Calculated properties

- a-InGaZnO₄, O atom (bonded to 1 In, 2 Ga and 1 Zn; to 1 In and 2 Ga without the defect; 3.59 Å from the defect) at interstitial H (charge -1; as a hydroxyl; nearest metals Zn at 2.5 Å, Ga at 2.6 Å, Ga at 2.6 Å, Zn at 2.7 Å and In at 3.0 Å): HSE06 on r2SCAN geometries (remark: such values missed their lab check; a learned potential made the glass; it may ionize in a larger cell; metals trap two of the electrons, and in HSE06 such forms are almost never as stable as charge +1; includes a lasting rearrangement of the glass) ¹⁷O quadrupole coupling constant (C_Q) -4.32 MHz